First-principles data

We ran r2SCAN + T-matrix and Boltzmann transport on Hf_Ge in zinc-blende Ge0.5Si0.5 (ordered model, neutral, Hf relaxed off the site) (remark: this method missed its lab check; the real, disordered material conducts heat much less well) and found that its lattice thermal conductivity at 300 K (1e17 defects/cm³) is 126 W/(m K), its lattice thermal conductivity at 300 K (1e18 defects/cm³) is 113 W/(m K), its lattice thermal conductivity at 300 K (1e19 defects/cm³) is 71.5 W/(m K) and its lattice thermal conductivity at 300 K (1e20 defects/cm³) is 28.2 W/(m K).
When Si on Ge's site in rutile GeO2 in P42/mnm (neutral, 1e20 defects/cm³) is calculated with r2SCAN + T-matrix and Boltzmann transport (remark: this method missed its lab check), the lattice thermal conductivity at 300 K (perpendicular to c) is 41.9 W/(m K) and the lattice thermal conductivity at 300 K (along c) is 65.0 W/(m K).
We ran HSE06 (partly with r2SCAN force constants) + T-matrix and Boltzmann transport on Hf_Si in c-elemental silicon (neutral, Hf relaxed off the site, 1e20 defects/cm³) (remark: the same calculation in r2SCAN missed its lab check; from a small supercell, whose images affect the defect strongly) and found that its lattice thermal conductivity at 300 K (with only the defect's mass change) is 64.2 W/(m K) and its lattice thermal conductivity at 300 K (with only the defect's force-constant change) is 73.6 W/(m K).
When W_Al in wurtzite aluminium nitride (charge +1, 2 unpaired electrons, no free-carrier scattering, 1e20 defects/cm³, averaged over directions) is calculated with PBEsol (partly with r2SCAN force constants) + T-matrix and Boltzmann transport (remark: the same calculation in r2SCAN missed its lab check on dopants that give free carriers; the defect's scattering is probably a little low; leaves out scattering by the defect's spin or reorientation), the lattice thermal conductivity at 300 K (with only the defect's force-constant change) is 191 W/(m K).
We ran PBEsol (partly with r2SCAN force constants) + T-matrix and Boltzmann transport on C_Ga in gallium(III) antimonide-I (charge +1, no free-carrier scattering) (remark: the same calculation in r2SCAN missed its lab check on dopants that give free carriers; the defect's scattering is probably a little low; the host's gap nearly or wholly closes in this functional; sensitive to a small gap between the defect's levels) and found that its lattice thermal conductivity at 300 K (1e17 defects/cm³) is 29.9 W/(m K), its lattice thermal conductivity at 300 K (1e18 defects/cm³) is 29.7 W/(m K), its lattice thermal conductivity at 300 K (1e19 defects/cm³) is 28.1 W/(m K), its lattice thermal conductivity at 300 K (1e20 defects/cm³) is 20.6 W/(m K) and its lattice thermal conductivity at 300 K (1e21 defects/cm³) is 10.6 W/(m K).
We ran r2SCAN + T-matrix and Boltzmann transport on Se_O in rhombohedral IGZO (ZnInGaO4) in R3m (ordered model, (1 Ga + 3 Zn)-coordinated O site, neutral, 1e20 defects/cm³) (remark: this method missed its lab check; the real, disordered material conducts heat much less well) and found that its lattice thermal conductivity at 300 K (perpendicular to c) is 20.6 W/(m K) and its lattice thermal conductivity at 300 K (along c) is 16.7 W/(m K).
We ran PBEsol (partly with r2SCAN force constants) + T-matrix and Boltzmann transport on Be_B in c-boron monoarsenide (charge -1, no free-carrier scattering, 1e20 defects/cm³) (remark: the same calculation in r2SCAN missed its lab check on dopants that give free carriers) and found that its lattice thermal conductivity at 300 K (free paths limited by boundaries to 20 nm) is 21.2 W/(m K), its lattice thermal conductivity at 300 K (free paths limited by boundaries to 100 nm) is 69.8 W/(m K) and its lattice thermal conductivity at 300 K (free paths limited by boundaries to 1000 nm) is 178 W/(m K).
We ran HSE06 (partly with r2SCAN force constants) + T-matrix and Boltzmann transport on Si on Hf's site in monoclinic HfO2 in P21/c (neutral, Si relaxed off the site, 1e20 defects/cm³, averaged over directions) (remark: the same calculation in r2SCAN missed its lab check; the host's anharmonic force constants fit less well than usual) and found that its lattice thermal conductivity at 300 K (free paths limited by boundaries to 20 nm) is 4.34 W/(m K), its lattice thermal conductivity at 300 K (free paths limited by boundaries to 100 nm) is 6.23 W/(m K) and its lattice thermal conductivity at 300 K (free paths limited by boundaries to 1000 nm) is 8.49 W/(m K).
When Cr_Ga in cubic gallium(III) arsenide (charge -1, 4 unpaired electrons, no free-carrier scattering, 1e20 defects/cm³) is calculated with r2SCAN + T-matrix and Boltzmann transport (remark: this method missed its lab check on dopants that give free carriers; the defect's scattering is probably a little low; leaves out scattering by the defect's spin or reorientation; rough, as its electronic state depends on the k-points; sensitive to a small gap between the defect's levels), the lattice thermal conductivity at 300 K (free paths limited by boundaries to 20 nm) is 5.45 W/(m K), the lattice thermal conductivity at 300 K (free paths limited by boundaries to 100 nm) is 9.49 W/(m K) and the lattice thermal conductivity at 300 K (free paths limited by boundaries to 1000 nm) is 12.8 W/(m K).
When Si_i in c-boron nitride (neutral) is calculated with r2SCAN + T-matrix and Boltzmann transport (remark: this method missed its lab check; rough, as it's largely extrapolated to long waves), the lattice thermal conductivity at 300 K (1e21 defects/cm³) is 65.1 W/(m K).
When Na_Sn in rutile stannic oxide (charge -3, no free-carrier scattering, 1e20 defects/cm³, averaged over directions) is calculated with r2SCAN + T-matrix and Boltzmann transport (remark: this method missed its lab check on dopants that give free carriers; the defect's scattering is probably a little low; the change in the bonds probably reaches beyond the atoms calculated), the lattice thermal conductivity at 300 K (with only the defect's force-constant change) is 30.6 W/(m K).
When As_Si in 4H-carborundum in P63mc (4H polytype, quasi-cubic (k) Si site, charge +1, no free-carrier scattering, 1e20 defects/cm³, averaged over directions) is calculated with PBEsol (partly with r2SCAN force constants) + T-matrix and Boltzmann transport (remark: the same calculation in r2SCAN missed its lab check on dopants that give free carriers), the lattice thermal conductivity at 300 K (with only the defect's mass change) is 217 W/(m K).
When H_i in corundum-type gallia (charge +1, no free-carrier scattering, averaged over directions) is calculated with r2SCAN + T-matrix and Boltzmann transport (remark: this method missed its lab check on dopants that give free carriers; the defect's scattering is probably a little low), the lattice thermal conductivity at 300 K (1e17 defects/cm³) is 16.3 W/(m K), the lattice thermal conductivity at 300 K (1e18 defects/cm³) is 16.3 W/(m K), the lattice thermal conductivity at 300 K (1e19 defects/cm³) is 16.2 W/(m K), the lattice thermal conductivity at 300 K (1e20 defects/cm³) is 15.3 W/(m K) and the lattice thermal conductivity at 300 K (1e21 defects/cm³) is 11.2 W/(m K).
When Ge_B in zinc-blende boron monophosphide in F-43m (charge +1, no free-carrier scattering) is calculated with HSE06 (partly with r2SCAN force constants) + T-matrix and Boltzmann transport (remark: the same calculation in r2SCAN missed its lab check on dopants that give free carriers; from a small supercell, whose images affect the defect strongly), the lattice thermal conductivity at 300 K (1e17 defects/cm³) is 530 W/(m K), the lattice thermal conductivity at 300 K (1e18 defects/cm³) is 495 W/(m K), the lattice thermal conductivity at 300 K (1e19 defects/cm³) is 370 W/(m K), the lattice thermal conductivity at 300 K (1e20 defects/cm³) is 185 W/(m K) and the lattice thermal conductivity at 300 K (1e21 defects/cm³) is 63.4 W/(m K).
We ran HSE06 (partly with r2SCAN force constants) + T-matrix and Boltzmann transport on S on C's site in C in Fd-3m (neutral) (remark: the same calculation in r2SCAN missed its lab check; from a small supercell, whose images affect the defect strongly; the force constants are rough) and found that its lattice thermal conductivity at 300 K (1e17 defects/cm³) is 2580 W/(m K), its lattice thermal conductivity at 300 K (1e18 defects/cm³) is 2320 W/(m K), its lattice thermal conductivity at 300 K (1e19 defects/cm³) is 1440 W/(m K) and its lattice thermal conductivity at 300 K (1e20 defects/cm³) is 520 W/(m K).
When S_P in zinc-blende gallium(III) phosphide (charge +1, no free-carrier scattering, 1e20 defects/cm³) is calculated with PBEsol (partly with r2SCAN force constants) + T-matrix and Boltzmann transport (remark: the same calculation in r2SCAN missed its lab check on dopants that give free carriers; the defect's scattering is probably a little low), the lattice thermal conductivity at 300 K (with only the defect's force-constant change) is 76.9 W/(m K).